Simulation summary

| Formula | Case | Functional | Remark | C–H separation at the saddle point for the bond that breaks [angstrom] | Lower bound for the imaginary normal-mode frequency of the first-order saddle point [cm-1] |
|---|---|---|---|---|---|
| bare TaN(100) (cubic, distorted) | reaction RuCpEt(CO)2 → C9H9O2Ru* + H* (by C-H scission, on the surface's metal atoms; RuCpEt(CO)2 = dicarbonyl(cyclopentadienyl)(ethyl)ruthenium), 1.54 nm² cell | r²SCAN+rVV10 | a structure isn't fully relaxed; the ideal slab's distortion is peculiar to this cell | 1.54 | 1165 |